[r2SCAN] rhombohedral Zn7S4Te3 (space group R3m, no. 160), neutral Zn vacancy (V_Zn) (site 3 of 7), 42-atom cell (remark: doubtful: the moment doesn't fit the electron count, so bands are partly filled on this k-mesh): total spin moment ms of the cell = 0.750 μ_B, highest spin magnetic moment among all atomic sites = 0.157 μ_B
[HSE06] trigonal Bi2Sr3 (space group P-3m1, no. 164), (11-20) surface, 14.1 Å film: calculated band gap = 0.51 eV